Al2Ga2GeSb2Te (P21212), (021) face / r2SCAN+rVV10 / surface energy 0.75 J m-2
VTc2Ga (Fm-3m), (211) surface / r2SCAN+rVV10 / surface energy 2.95 J m-2
Al3Pm (R-3m), (0001) face / DFT-r2SCAN / surface energy 1.25 J m-2
In2Ti2O7 (Fd-3m), (110) surface / DFT-r2SCAN (remark: perhaps lowered by a distortion) / surface energy 1.04 J m-2
LiSn2Te3 (P4/mmm), (101) face / r2SCAN+rVV10 (remark: perhaps lowered by a distortion) / surface energy 0.35 J m-2
Be3HgTe4 (Pmn21), (120) face / r2SCAN+rVV10 / surface energy 0.41 J m-2
MnSe12VW4 (P-6), (10-12) face / r2SCAN+rVV10 (remark: may be polar) / surface energy 0.96 J m-2
NiRhP6 (C2/m), (011) surface / DFT-r2SCAN / surface energy 1.10 J m-2